- Cr$_4$PuSe$_8$ (space group R-3m, #166): r2SCAN unscreened plasma frequency 0.49 eV, rms Fermi velocity ⟨v_F²⟩^(1/2) 0.62 ×10⁵ m/s, ρ$_0$ × λ 148 ×10⁻¹⁶ Ω m², lowest Drude plasma frequency 0.41 eV, largest principal value of ω$_p$ 0.61 eV, ρ$_{0λ}$ along the best axis 100 ×10⁻¹⁶ Ω m²
- Nb$_3$N$_2$ (space group R-3c, #167): r2SCAN unscreened plasma frequency 3.83 eV, rms Fermi velocity ⟨v_F²⟩^(1/2) 3.65 ×10⁵ m/s, ρ$_0$ × λ 12.9 ×10⁻¹⁶ Ω m², lowest Drude plasma frequency 3.70 eV, largest principal value of ω$_p$ 4.08 eV, ρ$_{0λ}$ along the best axis 11.4 ×10⁻¹⁶ Ω m²
- Cr$_5$Rh$_6$Sn (space group Immm, #71): r2SCAN unscreened plasma frequency 3.11 eV, rms Fermi velocity ⟨v_F²⟩^(1/2) 2.54 ×10⁵ m/s, ρ$_0$ × λ 13.9 ×10⁻¹⁶ Ω m², lowest Drude plasma frequency 2.82 eV, largest principal value of ω$_p$ 3.41 eV, ρ$_{0λ}$ along the best axis 11.4 ×10⁻¹⁶ Ω m²
- Mg$_2$TiZn$_3$ (space group P4/mmm, #123): r2SCAN unscreened plasma frequency 4.32 eV, rms Fermi velocity ⟨v_F²⟩^(1/2) 5.38 ×10⁵ m/s, ρ$_0$ × λ 15.3 ×10⁻¹⁶ Ω m², lowest Drude plasma frequency 3.46 eV, largest principal value of ω$_p$ 4.69 eV, ρ$_{0λ}$ along the best axis 13.3 ×10⁻¹⁶ Ω m²
- BaAg$_3$Sn (space group Imma, #74): r2SCAN unscreened plasma frequency 3.77 eV, rms Fermi velocity ⟨v_F²⟩^(1/2) 6.54 ×10⁵ m/s, ρ$_0$ × λ 23.9 ×10⁻¹⁶ Ω m², lowest Drude plasma frequency 3.25 eV, largest principal value of ω$_p$ 4.62 eV, ρ$_{0λ}$ along the best axis 16.7 ×10⁻¹⁶ Ω m²
- Hf4InSnC2 (space group P-6m2): r2SCAN unscreened plasma frequency 4.20 eV, rms Fermi velocity ⟨v_F²⟩^(1/2) 6.21 ×10⁵ m/s, ρ$_0$ × λ 18.0 ×10⁻¹⁶ Ω m², lowest Drude plasma frequency 2.88 eV, largest principal value of ω$_p$ 4.72 eV, ρ$_{0λ}$ along the best axis 14.7 ×10⁻¹⁶ Ω m²
- AgCuSnTe3 (space group P21/m): r2SCAN+rVV10 unscreened plasma frequency 3.63 eV, rms Fermi velocity ⟨v_F²⟩^(1/2) 5.29 ×10⁵ m/s, ρ$_0$ × λ 21.6 ×10⁻¹⁶ Ω m², lowest Drude plasma frequency 2.91 eV, largest principal value of ω$_p$ 3.99 eV, ρ$_{0λ}$ along the best axis 18.0 ×10⁻¹⁶ Ω m²
- Y2Ni3CuSn4 (space group P-4m2): r2SCAN unscreened plasma frequency 4.89 eV, rms Fermi velocity ⟨v_F²⟩^(1/2) 6.74 ×10⁵ m/s, ρ$_0$ × λ 14.1 ×10⁻¹⁶ Ω m², lowest Drude plasma frequency 4.34 eV, largest principal value of ω$_p$ 5.14 eV, ρ$_{0λ}$ along the best axis 12.5 ×10⁻¹⁶ Ω m²
- Au$_2$P$_2$S$_6$ (space group C2/m, #12): r2SCAN+rVV10 unscreened plasma frequency 0.83 eV, rms Fermi velocity ⟨v_F²⟩^(1/2) 2.33 ×10⁵ m/s, ρ$_0$ × λ 207 ×10⁻¹⁶ Ω m², lowest Drude plasma frequency 0.33 eV, largest principal value of ω$_p$ 1.33 eV, ρ$_{0λ}$ along the best axis 95.8 ×10⁻¹⁶ Ω m²
- FeRhIr2 (space group I4/mmm): r2SCAN unscreened plasma frequency 5.70 eV, rms Fermi velocity ⟨v_F²⟩^(1/2) 4.88 ×10⁵ m/s, ρ$_0$ × λ 8.09 ×10⁻¹⁶ Ω m², lowest Drude plasma frequency 5.13 eV, largest principal value of ω$_p$ 5.96 eV, ρ$_{0λ}$ along the best axis 7.91 ×10⁻¹⁶ Ω m²
- CuAuAl$_4$ (space group P4/mmm, #123): r2SCAN unscreened plasma frequency 6.90 eV, rms Fermi velocity ⟨v_F²⟩^(1/2) 10.4 ×10⁵ m/s, ρ$_0$ × λ 11.9 ×10⁻¹⁶ Ω m², lowest Drude plasma frequency 6.08 eV, largest principal value of ω$_p$ 7.28 eV, ρ$_{0λ}$ along the best axis 10.6 ×10⁻¹⁶ Ω m²
- MgHf$_5$Rh$_6$ (space group Immm, #71): r2SCAN unscreened plasma frequency 3.94 eV, rms Fermi velocity ⟨v_F²⟩^(1/2) 4.10 ×10⁵ m/s, ρ$_0$ × λ 14.0 ×10⁻¹⁶ Ω m², lowest Drude plasma frequency 2.83 eV, largest principal value of ω$_p$ 4.66 eV, ρ$_{0λ}$ along the best axis 10.5 ×10⁻¹⁶ Ω m²